First-principles data

When Cs2BaMn4P4 [I4/mmm] is calculated with HSE06, the computed electronic band gap is 1.20 eV.
When ZrS2 [Fd-3m] is calculated with r2SCAN+rVV10, the volume is 23.4 A^3/atom.
When LaScHfO5 [P2_12_12_1] is calculated with r2SCAN, the mass per unit volume is 7.04 g cm⁻³, the energy relative to competing phases is 36 meV per atom and the atomisation energy per atom is 7.38 eV atom⁻¹.
We ran r2SCAN on Cr2GeO5 [C2/c] and found that its E_form is -2.15 eV atom⁻¹.
We ran the RPA on formation and cohesion (on r2SCAN's orbitals) on α-TiCr2 (remark: from hcp Ti) and found that its E_f (RPA) is -0.10 eV atom⁻¹.
When Nb2V3Ge(10-14) [R-3m] is calculated with PBEsol, the surface energy σ is 2.67 J/m^2.
When KNiSb [Cmcm] is calculated with r2SCAN, the shear modulus of elasticity is 15 GPa and the Young's modulus is 37 GPa.
We ran r2SCAN+rVV10 on Be2Sn2As3P(101) [C2] and found that its surface energy σ is 1.03 J/m^2.